Calculated properties

AlHg₂CuTe₄ (space group I4̄, #82), temperature: 300, doping: 20 by a constant relaxation time in r2SCAN with spin-orbit coupling → p-type Seebeck coefficient S (CRTA, p = 10²⁰ cm⁻³, T = 300 K) 99 μV/K